[ωB97X-D3(BJ)] the transition state of the gas-phase reaction MoCl5 + Si(OH)(NH2)3 → Mo(OSi(NH2)3)Cl4 + HCl, doublet path; second reactant: a molecular model of a silanol on nitride; surface modeled: silicon nitride: forming H–Cl bond length = 1.49 Å, H–Cl Mayer bond order (forming bond) = 0.58